Simulation summary

Compound & Symmetry & System & Functional & Remark & Result \\
\hline
ordered In0.25Al0.75N & P3m1, #156 & neutral N vacancy defect (VN) (site 3 of 4), 32-atom cell & PBE+D3 & doubtful & total spin moment per cell 0.499 μ_B; maximum local spin moment 0.062 μ_B \\
gray antimony (Sb) & - & (11-20) slab, 10.9 Å film & GGA-PBE & - & average distance from each atom to its closest neighbor 2.848 Å; film thickness t from the outermost nuclear positions 8.425 Å; minimum atomic pair distance r_min 2.753 Å \\
(010)-oriented ZnPbS2 surface & Cm, #8 & 5.7 Å film & RPBE & doubtful: it includes the strain energy of another functional's geometry & surface energy per unit area 0.36 J m-2 \\
(100)-oriented Si2CN4 surface & Aea2, #41 & 13.8 Å film & HSE06@PBE & - & VBM depth below vacuum 7.46 eV \\
SrPd2As2 & P4/nmm & (100) surface, 6.6 Å film & GGA-PBEsol & - & electron work function 4.07 eV \\
(100)-oriented ordered Zr0.5Ti0.5Si surface & Pmn2_1, #31 & 3.7 Å film & GGA-PBEsol & - & electron work function 4.07 eV \\
(110)-oriented Al2GaScP4 surface & P4/mmm, #123 & 5.2 Å film & WC & - & N(E) within ~0.2 eV of EF 0.284 states/eV per atom \\
Hf2Zr2CN3 & R-3m & neutral Zr vacancy, 32-atom cell, from the pure elements & SCAN & doubtful: it includes the strain energy of another functional's geometry & formation energy E_f 3.05 eV \\